Task: estimate the r²SCAN+rVV10 result for BiLa4SbS2 in P2/m.
Answer: field gradient Vzz (Bi) 3.29 ×10²¹ V/m², field gradient's asymmetry (Bi) 0.09, quadrupole coupling size (Bi) 33.6 MHz, highest NQR line (Bi) 5.60 MHz, field gradient Vzz (Sb) 1.65 ×10²¹ V/m² and field gradient's asymmetry (Sb) 0.13

Task: estimate the r²SCAN+rVV10 result for PrNa3Cl6 in R3.
Answer: electron density of states mass 11 m_e, effective density of conduction states at 300 K 8.7e+20 per cm³, distance to the next conduction band 0.02 eV, hole mass 9.1 m_e, hole density of states mass 11 m_e and effective density of valence states at 300 K 8.6e+20 per cm³

Task: estimate the r²SCAN+rVV10 result for CsCl4F in C2/m.
Answer: formation energy -1.09 eV per atom

Q: What does r²SCAN+U give for Cu2PbCaF8 in I-4?
A: The field gradient Vzz (Ca) is 0.47 ×10²¹ V/m², the field gradient's asymmetry (Ca) is 0.00, the quadrupole coupling size (Ca) is 0.459 MHz, the highest NQR line (Ca) is 0.098 MHz, the field gradient Vzz (Pb) is 3.99 ×10²¹ V/m² and the field gradient's asymmetry (Pb) is 0.00.

Q: What does r²SCAN give for InZn2Pd in P6_3/mmc?
A: The unscreened plasma energy of free electrons is 6.90 eV, the least unscreened plasma energy over polarisations is 5.64 eV, the lowest plasmon is 12.35 eV, the sunlight absorbed by an opaque piece is 32 %, the daylight through a 10 nm film is 14 % and the width of hyperbolic range is 0.00 eV.

Task: estimate the r²SCAN result for Al2ZnCu5 in P4/mmm.
Answer: electrons per atom (filled shells, Cu 3d) 9.8, band centre from the Fermi level (filled shells, Cu 3d) -3.69 eV, electrons per atom (filled shells, Zn 3d) 10, band centre from the Fermi level (filled shells, Zn 3d) -8.00 eV, electrons per atom (filled shells, Al 3p) 3.0 and band centre from the Fermi level (filled shells, Al 3p) -4.03 eV

Task: estimate the r²SCAN+rVV10 result for Rb2MgGeTe4 in I-42m.
Answer: mean Bader basin volume (Rb) 27.1 Å³, mean Bader basin volume (Mg) 7.8 Å³, mean Bader basin volume (Ge) 19.9 Å³ and mean Bader basin volume (Te) 48.8 Å³

Q: What does r²SCAN give for CuRh2Ti3 in Cmmm?
A: The bulk modulus is 185 GPa.

Task: estimate the r²SCAN result for Ni2CaGeAs in I4mm.
Answer: interband ε2 (0.5 eV) 51, interband ε2 (0.75 eV) 24, interband ε2 (1 eV) 15, interband ε2 (1.25 eV) 13, interband ε2 (1.5 eV) 10 and interband ε2 (2 eV) 11

Q: What does r²SCAN give for LaPt4Zn6 in P-6m2?
A: The absorption of a small sphere in water (400 to 700 nm) is 20 μm²/μm³ and the absorption of a small sphere in water (700 to 1350 nm) is 3.3 μm²/μm³.

Task: estimate the r²SCAN result for Cu2BaGe in Pmmn.
Answer: reflectance (450 nm) 43 %, reflectance (550 nm) 51 %, reflectance (633 nm) 55 % and reflectance (650 nm) 54 %

Q: What does r²SCAN give for CaPd2O4 in I41/a?
A: The net magnetic moment is 0.20 μB per atom.

Q: What does r²SCAN give for RuRbCsF6 in P312?
A: The net magnetic moment is 0.22 μB per atom.

Task: estimate the r²SCAN+rVV10 result for Cd2Sb3Br in C2/c.
Answer: electrons per atom (filled shells, Cd 4d) 10, band centre from the valence band top (filled shells, Cd 4d) -8.47 eV, electrons per atom (filled shells, Sb 5s) 1.8, band centre from the valence band top (filled shells, Sb 5s) -8.83 eV, electrons per atom (filled shells, Sb 5p) 3.6 and band centre from the valence band top (filled shells, Sb 5p) -2.18 eV

Task: estimate the r²SCAN result for Ir12Ca2Si7 in P-6.
Answer: plasma frequency 1.54 eV, rms Fermi velocity 2.28 ×10⁵ m/s, resistivity times mean free path 52.7 ×10⁻¹⁶ Ω m², lowest plasma frequency 1.00 eV, highest plasma frequency 2.26 eV and resistivity times mean free path along best axis 24.4 ×10⁻¹⁶ Ω m²

Q: What does r²SCAN give for Ba8Au2In3 in Cmmm?
A: The electrons per atom (filled shells, In 5p) is 3.0 and the band centre from the Fermi level (filled shells, In 5p) is -0.94 eV.

Task: estimate the r²SCAN result for OsRbF6 in R-3m.
Answer: formation energy -2.41 eV per atom

Task: estimate the r²SCAN+U+rVV10 result for K4MnBr6 in R-3c.
Answer: volume 31.7 Å³ per atom

Task: estimate the r²SCAN+U+rVV10 result for Fe2CaCl6 in C2/m.
Answer: hole density of states mass 5.9 m_e, effective density of valence states at 300 K 3.6e+20 per cm³ and distance to the next valence band of its spin 0.14 eV

Q: What does r²SCAN give for HoGa3 in P63/mmc?
A: The states at the Fermi level per eV per atom of its element (Ho 5d) is 0.31, the states at the Fermi level per eV per atom of its element (Ga 4s) is 0.067 and the states at the Fermi level per eV per atom of its element (Ga 4p) is 0.18.

Task: estimate the HSE06 result for CsPuMo2O8 in P-3m1.
Answer: computed band gap 2.52 eV

Task: estimate the r²SCAN+U result for Mn2Ba3Ge4O14 in C2.
Answer: electron density of states mass 1.7 m_e, effective density of conduction states at 300 K 5.8e+19 per cm³, distance to the next conduction band of its spin 0.71 eV, distance to the conduction bottom of the other spin 1.15 eV, hole mass 5.8 m_e and hole density of states mass 8.1 m_e

Q: What does r²SCAN give for ZnSbF6 in R-3?
A: The states at Fermi level with spin-orbit coupling is 0.30 per eV per atom.

Q: What does r²SCAN+rVV10 give for K3RbCs2H6 in C2/m?
A: The distance to the next valence band is 0.07 eV.